Pb4GeTe5 in I4 by PET-MAD-S 1.6 (machine-learned potential) => lowest optical phonon at the zone centre (negative if imaginary) -26.91 cm⁻¹
InAlO<sub>3</sub> in Pm-3m by DFT-PBEsol => lowest optical phonon at the zone centre (negative if imaginary) -310.5 cm⁻¹
Zr<sub>3</sub>ZnN<sub>2</sub> in P6<sub>3</sub>/mmc by PET-MAD-S 1.6 (machine-learned potential) => lowest optical phonon at the zone centre (negative if imaginary) 46.95 cm⁻¹
CaAgPb<sub>2</sub> in P4/nmm by DFT-HSE06 => lowest optical phonon at the zone centre (negative if imaginary) 16.33 cm⁻¹